With r²SCAN + T-matrix and Boltzmann transport, we obtain for a Ti-on-Zn substitution in zincite (zinc oxide) (N_defect = 1e20 cm^-3, charge state +2, free-carrier scattering omitted) (remark: this method missed its lab check on dopants that give free carriers; the defect's scattering is probably a little low; the longest shear waves are probably too slow) a mean phonon-defect scattering rate at 0.5 THz (force-constant perturbation only) of 0.036 ns⁻¹ and a mean phonon-defect scattering rate at 1 THz (force-constant perturbation only) of 0.35 ns⁻¹.
With HSE06 (partly with r²SCAN force constants) + T-matrix and Boltzmann transport, we obtain for a Zr-on-Al substitution in zincblende aluminum arsenide (N_defect = 1e20 cm^-3, charge state +1, free-carrier scattering omitted) (remark: the same calculation in r2SCAN missed its lab check on dopants that give free carriers; the defect's scattering is probably a little low) a mean phonon-defect scattering rate at 0.5 THz (force-constant perturbation only) of 0.045 ns⁻¹, a mean phonon-defect scattering rate at 1 THz (force-constant perturbation only) of 0.84 ns⁻¹, a mean phonon-defect scattering rate at 1.5 THz (force-constant perturbation only) of 5.8 ns⁻¹, a mean phonon-defect scattering rate at 2 THz (force-constant perturbation only) of 35 ns⁻¹, a mean phonon-defect scattering rate at 3 THz (force-constant perturbation only) of 71 ns⁻¹ and a mean phonon-defect scattering rate at 4 THz (force-constant perturbation only) of 46 ns⁻¹.
Calculations on K on C's site in 3C-SiC [F-43m] (charge +3, no free-carrier scattering, 1e20 defects/cm³) with HSE06 (partly with r²SCAN force constants) + T-matrix and Boltzmann transport (remark: the same calculation in r2SCAN missed its lab check on dopants that give free carriers; the defect's scattering is probably a little low; from a small supercell, whose images affect the defect strongly) yield a mean phonon-defect scattering rate at 2 THz (force-constant perturbation only) of 0.63 ns⁻¹, a mean phonon-defect scattering rate at 3 THz (force-constant perturbation only) of 5.4 ns⁻¹, a mean phonon-defect scattering rate at 4 THz (force-constant perturbation only) of 95 ns⁻¹, a mean phonon-defect scattering rate at 6 THz (force-constant perturbation only) of 69 ns⁻¹, a mean phonon-defect scattering rate at 8 THz (force-constant perturbation only) of 150 ns⁻¹ and a mean phonon-defect scattering rate at 12 THz (force-constant perturbation only) of 170 ns⁻¹.
Calculations on an As-on-In substitution in ZB indium phosphide (N_defect = 1e20 cm^-3, charge state +2, free-carrier scattering omitted) with r²SCAN + T-matrix and Boltzmann transport (remark: this method missed its lab check on dopants that give free carriers; the defect's scattering is probably a little low) yield a mean phonon-defect scattering rate at 0.5 THz (force-constant perturbation only) of 0.0085 ns⁻¹, a mean phonon-defect scattering rate at 1 THz (force-constant perturbation only) of 0.20 ns⁻¹, a mean phonon-defect scattering rate at 1.5 THz (force-constant perturbation only) of 6.2 ns⁻¹, a mean phonon-defect scattering rate at 2 THz (force-constant perturbation only) of 53 ns⁻¹ and a mean phonon-defect scattering rate at 3 THz (force-constant perturbation only) of 66 ns⁻¹.
With HSE06 (partly with r²SCAN force constants) + T-matrix and Boltzmann transport, we obtain for a C-on-Al substitution in zincblende aluminum antimonide (N_defect = 1e20 cm^-3, charge state +1, free-carrier scattering omitted) (remark: the same calculation in r2SCAN missed its lab check on dopants that give free carriers; the defect's scattering is probably a little low) a mean phonon-defect scattering rate at 0.5 THz (force-constant perturbation only) of 0.021 ns⁻¹, a mean phonon-defect scattering rate at 1 THz (force-constant perturbation only) of 0.49 ns⁻¹, a mean phonon-defect scattering rate at 1.5 THz (force-constant perturbation only) of 7.4 ns⁻¹, a mean phonon-defect scattering rate at 2 THz (force-constant perturbation only) of 45 ns⁻¹ and a mean phonon-defect scattering rate at 3 THz (force-constant perturbation only) of 86 ns⁻¹.
With r²SCAN + T-matrix and Boltzmann transport, we obtain for a P-on-O substitution in beta-gallium oxide (3-fold O site (bonded to 2 tetrahedral Ga), q = +1, off-site P, without phonon–carrier scattering, defect density 1e20 cm⁻³) (remark: this method missed its lab check on dopants that give free carriers; the defect's scattering is probably a little low) a mean phonon-defect scattering rate at 1.5 THz (force-constant perturbation only) of 2.1 ns⁻¹, a mean phonon-defect scattering rate at 2 THz (force-constant perturbation only) of 12 ns⁻¹, a mean phonon-defect scattering rate at 3 THz (force-constant perturbation only) of 100 ns⁻¹, a mean phonon-defect scattering rate at 4 THz (force-constant perturbation only) of 110 ns⁻¹ and a mean phonon-defect scattering rate at 6 THz (force-constant perturbation only) of 100 ns⁻¹.
With HSE06 (partly with r²SCAN force constants) + T-matrix and Boltzmann transport, we obtain for a Mo-on-Ga substitution in cubic gallium arsenide (defect charge +1, spin moment 2 μ_B, concentration 1·10²⁰ cm⁻³, neglecting scattering by free electrons and holes) (remark: the same calculation in r2SCAN missed its lab check on dopants that give free carriers; the defect's scattering is probably a little low; leaves out scattering by the defect's spin or reorientation; from a small supercell, whose images affect the defect strongly) a mean phonon-defect scattering rate at 0.5 THz (force-constant perturbation only) of 0.019 ns⁻¹, a mean phonon-defect scattering rate at 1 THz (force-constant perturbation only) of 0.38 ns⁻¹, a mean phonon-defect scattering rate at 1.5 THz (force-constant perturbation only) of 2.7 ns⁻¹, a mean phonon-defect scattering rate at 2 THz (force-constant perturbation only) of 17 ns⁻¹, a mean phonon-defect scattering rate at 3 THz (force-constant perturbation only) of 28 ns⁻¹ and a mean phonon-defect scattering rate at 4 THz (force-constant perturbation only) of 3.8 ns⁻¹.
With PBEsol (partly with r²SCAN force constants) + T-matrix and Boltzmann transport, we obtain for an As-on-P substitution in cubic boron phosphide (with 1 × 10²⁰ cm⁻³ of charge-neutral defects) (remark: the same calculation in r2SCAN missed its lab check) a mean phonon-defect scattering rate at 1.5 THz (force-constant perturbation only) of 0.00049 ns⁻¹, a mean phonon-defect scattering rate at 2 THz (force-constant perturbation only) of 0.0016 ns⁻¹, a mean phonon-defect scattering rate at 3 THz (force-constant perturbation only) of 0.0095 ns⁻¹, a mean phonon-defect scattering rate at 4 THz (force-constant perturbation only) of 0.042 ns⁻¹, a mean phonon-defect scattering rate at 6 THz (force-constant perturbation only) of 0.71 ns⁻¹ and a mean phonon-defect scattering rate at 8 THz (force-constant perturbation only) of 3.8 ns⁻¹.
With HSE06 (partly with r²SCAN force constants) + T-matrix and Boltzmann transport, we obtain for substitutional Te in diamond cubic silicon (net charge +1, 1 unpaired e⁻, 1E20 defects/cc, free-carrier scattering omitted) (remark: the same calculation in r2SCAN missed its lab check on dopants that give free carriers; leaves out scattering by the defect's spin or reorientation; from a small supercell, whose images affect the defect strongly) a mean phonon-defect scattering rate at 1 THz (force-constant perturbation only) of 0.19 ns⁻¹, a mean phonon-defect scattering rate at 1.5 THz (force-constant perturbation only) of 1.1 ns⁻¹, a mean phonon-defect scattering rate at 2 THz (force-constant perturbation only) of 4.4 ns⁻¹, a mean phonon-defect scattering rate at 3 THz (force-constant perturbation only) of 91 ns⁻¹, a mean phonon-defect scattering rate at 4 THz (force-constant perturbation only) of 110 ns⁻¹ and a mean phonon-defect scattering rate at 6 THz (force-constant perturbation only) of 68 ns⁻¹.
Calculations on a Ta-on-Ga substitution in indium gallium zinc oxide (ZnInGaO₄) [R3m, rhombohedral] (ordered host, 1×10²⁰ defects per cm³ in charge state +2, excluding free-carrier scattering) with HSE06 (partly with r²SCAN force constants) + T-matrix and Boltzmann transport (remark: the same calculation in r2SCAN missed its lab check on dopants that give free carriers; the defect's scattering is probably a little low; the real, disordered material conducts heat much less well) yield a mean phonon-defect scattering rate at 0.5 THz (force-constant perturbation only) of 0.010 ns⁻¹, a mean phonon-defect scattering rate at 1 THz (force-constant perturbation only) of 0.14 ns⁻¹, a mean phonon-defect scattering rate at 1.5 THz (force-constant perturbation only) of 0.69 ns⁻¹, a mean phonon-defect scattering rate at 2 THz (force-constant perturbation only) of 2.3 ns⁻¹, a mean phonon-defect scattering rate at 3 THz (force-constant perturbation only) of 40 ns⁻¹ and a mean phonon-defect scattering rate at 4 THz (force-constant perturbation only) of 49 ns⁻¹.
With r²SCAN + T-matrix and Boltzmann transport, we obtain for a C-on-Si substitution in beta-silicon nitride (1E20 defects/cm3 of charge -2, C relaxes away from the ideal site, phonon scattering by carriers not included) (remark: this method missed its lab check on dopants that give free carriers; the defect's scattering is probably a little low; this method makes the pure crystal's conductivity far too high) a mean phonon-defect scattering rate at 2 THz (force-constant perturbation only) of 0.44 ns⁻¹, a mean phonon-defect scattering rate at 3 THz (force-constant perturbation only) of 4.1 ns⁻¹, a mean phonon-defect scattering rate at 4 THz (force-constant perturbation only) of 8.4 ns⁻¹, a mean phonon-defect scattering rate at 6 THz (force-constant perturbation only) of 100 ns⁻¹, a mean phonon-defect scattering rate at 8 THz (force-constant perturbation only) of 130 ns⁻¹ and a mean phonon-defect scattering rate at 12 THz (force-constant perturbation only) of 140 ns⁻¹.
With PBEsol (partly with r²SCAN force constants) + T-matrix and Boltzmann transport, we obtain for H at an interstitial site in zincblende Ge₀.₅Si₀.₅ (ordered host, 1×10²⁰ defects per cm³ in charge state -1, excluding free-carrier scattering) (remark: the same calculation in r2SCAN missed its lab check on dopants that give free carriers; from a small supercell, whose images affect the defect strongly; the real, disordered material conducts heat much less well) a mean phonon-defect scattering rate at 0.5 THz (force-constant perturbation only) of 0.0070 ns⁻¹, a mean phonon-defect scattering rate at 1 THz (force-constant perturbation only) of 0.13 ns⁻¹, a mean phonon-defect scattering rate at 1.5 THz (force-constant perturbation only) of 0.97 ns⁻¹, a mean phonon-defect scattering rate at 2 THz (force-constant perturbation only) of 15 ns⁻¹, a mean phonon-defect scattering rate at 3 THz (force-constant perturbation only) of 44 ns⁻¹ and a mean phonon-defect scattering rate at 4 THz (force-constant perturbation only) of 27 ns⁻¹.
Calculations on Be on In's site in zinc-blende InAs [F-43m] (charge -1, no free-carrier scattering, 1e20 defects/cm³) with PBEsol (partly with r²SCAN force constants) + T-matrix and Boltzmann transport (remark: the same calculation in r2SCAN missed its lab check on dopants that give free carriers; the defect's scattering is probably a little low; the host's gap nearly or wholly closes in this functional) yield a mean phonon-defect scattering rate at 0.5 THz (force-constant perturbation only) of 0.043 ns⁻¹, a mean phonon-defect scattering rate at 1 THz (force-constant perturbation only) of 1.7 ns⁻¹, a mean phonon-defect scattering rate at 1.5 THz (force-constant perturbation only) of 38 ns⁻¹ and a mean phonon-defect scattering rate at 2 THz (force-constant perturbation only) of 37 ns⁻¹.
Calculations on a B-on-Ga substitution in 3C-gallium phosphide (with 1 × 10²⁰ cm⁻³ of charge-neutral defects) with HSE06 (partly with r²SCAN force constants) + T-matrix and Boltzmann transport (remark: the same calculation in r2SCAN missed its lab check) yield a mean phonon-defect scattering rate at 0.5 THz (force-constant perturbation only) of 0.0039 ns⁻¹, a mean phonon-defect scattering rate at 1 THz (force-constant perturbation only) of 0.067 ns⁻¹, a mean phonon-defect scattering rate at 1.5 THz (force-constant perturbation only) of 0.43 ns⁻¹, a mean phonon-defect scattering rate at 2 THz (force-constant perturbation only) of 2.1 ns⁻¹ and a mean phonon-defect scattering rate at 3 THz (force-constant perturbation only) of 26 ns⁻¹.
Calculations on a Pt-on-Al substitution in wurtzite aluminum nitride (1E20 defects/cm3 of charge -3, Pt relaxes away from the ideal site, phonon scattering by carriers not included) with HSE06 (partly with r²SCAN force constants) + T-matrix and Boltzmann transport (remark: the same calculation in r2SCAN missed its lab check on dopants that give free carriers; the defect's scattering is probably a little low) yield a mean phonon-defect scattering rate at 2 THz (force-constant perturbation only) of 1.1 ns⁻¹, a mean phonon-defect scattering rate at 3 THz (force-constant perturbation only) of 7.1 ns⁻¹, a mean phonon-defect scattering rate at 4 THz (force-constant perturbation only) of 54 ns⁻¹, a mean phonon-defect scattering rate at 6 THz (force-constant perturbation only) of 180 ns⁻¹, a mean phonon-defect scattering rate at 8 THz (force-constant perturbation only) of 210 ns⁻¹ and a mean phonon-defect scattering rate at 12 THz (force-constant perturbation only) of 190 ns⁻¹.
Calculations on a Cd-on-Al substitution in corundum (alumina) (N_defect = 1e20 cm^-3, charge state -1, free-carrier scattering omitted) with PBEsol (partly with r²SCAN force constants) + T-matrix and Boltzmann transport (remark: the same calculation in r2SCAN missed its lab check on dopants that give free carriers; the defect's scattering is probably a little low) yield a mean phonon-defect scattering rate at 2 THz (force-constant perturbation only) of 0.40 ns⁻¹, a mean phonon-defect scattering rate at 3 THz (force-constant perturbation only) of 2.2 ns⁻¹, a mean phonon-defect scattering rate at 4 THz (force-constant perturbation only) of 8.6 ns⁻¹, a mean phonon-defect scattering rate at 6 THz (force-constant perturbation only) of 100 ns⁻¹, a mean phonon-defect scattering rate at 8 THz (force-constant perturbation only) of 110 ns⁻¹ and a mean phonon-defect scattering rate at 12 THz (force-constant perturbation only) of 150 ns⁻¹.
Calculations on an As-on-Zr substitution in monoclinic zirconia (N_defect = 1e20 cm^-3, charge state -1, free-carrier scattering omitted) with r²SCAN + T-matrix and Boltzmann transport (remark: this method missed its lab check on dopants that give free carriers; the defect's scattering is probably a little low; the host's anharmonic force constants fit less well than usual) yield a mean phonon-defect scattering rate at 1.5 THz (force-constant perturbation only) of 0.98 ns⁻¹, a mean phonon-defect scattering rate at 2 THz (force-constant perturbation only) of 3.6 ns⁻¹, a mean phonon-defect scattering rate at 3 THz (force-constant perturbation only) of 33 ns⁻¹, a mean phonon-defect scattering rate at 4 THz (force-constant perturbation only) of 76 ns⁻¹, a mean phonon-defect scattering rate at 6 THz (force-constant perturbation only) of 82 ns⁻¹ and a mean phonon-defect scattering rate at 8 THz (force-constant perturbation only) of 110 ns⁻¹.
With r²SCAN + T-matrix and Boltzmann transport, we obtain for Mg on C's site in C [Fd-3m] (charge +1, 3 unpaired electrons, no free-carrier scattering, 1e20 defects/cm³) (remark: this method missed its lab check on dopants that give free carriers; leaves out scattering by the defect's spin or reorientation) a mean phonon-defect scattering rate at 4 THz (force-constant perturbation only) of 1.2 ns⁻¹, a mean phonon-defect scattering rate at 6 THz (force-constant perturbation only) of 14 ns⁻¹, a mean phonon-defect scattering rate at 8 THz (force-constant perturbation only) of 630 ns⁻¹, a mean phonon-defect scattering rate at 12 THz (force-constant perturbation only) of 65 ns⁻¹, a mean phonon-defect scattering rate at 16 THz (force-constant perturbation only) of 130 ns⁻¹ and a mean phonon-defect scattering rate at 24 THz (force-constant perturbation only) of 110 ns⁻¹.
With HSE06 (partly with r²SCAN force constants) + T-matrix and Boltzmann transport, we obtain for a F-on-N substitution in wurtzite indium nitride (N_defect = 1e20 cm^-3, charge state +2, free-carrier scattering omitted) (remark: the same calculation in r2SCAN missed its lab check on dopants that give free carriers; the defect's scattering is probably a little low) a mean phonon-defect scattering rate at 0.5 THz (force-constant perturbation only) of 0.012 ns⁻¹, a mean phonon-defect scattering rate at 1 THz (force-constant perturbation only) of 0.27 ns⁻¹, a mean phonon-defect scattering rate at 1.5 THz (force-constant perturbation only) of 2.6 ns⁻¹, a mean phonon-defect scattering rate at 2 THz (force-constant perturbation only) of 38 ns⁻¹, a mean phonon-defect scattering rate at 3 THz (force-constant perturbation only) of 61 ns⁻¹ and a mean phonon-defect scattering rate at 4 THz (force-constant perturbation only) of 50 ns⁻¹.
With r²SCAN + T-matrix and Boltzmann transport, we obtain for Cu at an interstitial site in wurtzite gallium nitride [P6₃mc, hexagonal] (N_defect = 1e20 cm^-3, charge state +1, free-carrier scattering omitted) (remark: this method missed its lab check on dopants that give free carriers; the defect's scattering is probably a little low) a mean phonon-defect scattering rate at 1 THz (force-constant perturbation only) of 0.031 ns⁻¹, a mean phonon-defect scattering rate at 1.5 THz (force-constant perturbation only) of 0.19 ns⁻¹, a mean phonon-defect scattering rate at 2 THz (force-constant perturbation only) of 0.78 ns⁻¹, a mean phonon-defect scattering rate at 3 THz (force-constant perturbation only) of 7.2 ns⁻¹, a mean phonon-defect scattering rate at 4 THz (force-constant perturbation only) of 59 ns⁻¹ and a mean phonon-defect scattering rate at 6 THz (force-constant perturbation only) of 92 ns⁻¹.
Calculations on Cu on Al's site in zinc-blende AlP [F-43m] (charge -2, no free-carrier scattering, 1e20 defects/cm³) with PBEsol (partly with r²SCAN force constants) + T-matrix and Boltzmann transport (remark: the same calculation in r2SCAN missed its lab check on dopants that give free carriers; the defect's scattering is probably a little low) yield a mean phonon-defect scattering rate at 1 THz (force-constant perturbation only) of 0.035 ns⁻¹, a mean phonon-defect scattering rate at 1.5 THz (force-constant perturbation only) of 0.19 ns⁻¹, a mean phonon-defect scattering rate at 2 THz (force-constant perturbation only) of 0.75 ns⁻¹, a mean phonon-defect scattering rate at 3 THz (force-constant perturbation only) of 11 ns⁻¹, a mean phonon-defect scattering rate at 4 THz (force-constant perturbation only) of 54 ns⁻¹ and a mean phonon-defect scattering rate at 6 THz (force-constant perturbation only) of 49 ns⁻¹.
Calculations on B on Be's site in wurtzite BeO [P63mc] (charge -1, B relaxed off the site, no free-carrier scattering, 1e20 defects/cm³) with PBEsol (partly with r²SCAN force constants) + T-matrix and Boltzmann transport (remark: the same calculation in r2SCAN missed its lab check on dopants that give free carriers; the defect's scattering is probably a little low) yield a mean phonon-defect scattering rate at 3 THz (force-constant perturbation only) of 4.8 ns⁻¹, a mean phonon-defect scattering rate at 4 THz (force-constant perturbation only) of 25 ns⁻¹, a mean phonon-defect scattering rate at 6 THz (force-constant perturbation only) of 160 ns⁻¹, a mean phonon-defect scattering rate at 8 THz (force-constant perturbation only) of 130 ns⁻¹, a mean phonon-defect scattering rate at 12 THz (force-constant perturbation only) of 160 ns⁻¹ and a mean phonon-defect scattering rate at 16 THz (force-constant perturbation only) of 160 ns⁻¹.
Calculations on Mo on B's site in BN [F-43m] (charge +1, 2 unpaired electrons, no free-carrier scattering, 1e20 defects/cm³) with r²SCAN + T-matrix and Boltzmann transport (remark: this method missed its lab check on dopants that give free carriers; the defect's scattering is probably a little low; leaves out scattering by the defect's spin or reorientation) yield a mean phonon-defect scattering rate at 3 THz (force-constant perturbation only) of 0.54 ns⁻¹, a mean phonon-defect scattering rate at 4 THz (force-constant perturbation only) of 1.9 ns⁻¹, a mean phonon-defect scattering rate at 6 THz (force-constant perturbation only) of 16 ns⁻¹, a mean phonon-defect scattering rate at 8 THz (force-constant perturbation only) of 130 ns⁻¹, a mean phonon-defect scattering rate at 12 THz (force-constant perturbation only) of 190 ns⁻¹ and a mean phonon-defect scattering rate at 16 THz (force-constant perturbation only) of 120 ns⁻¹.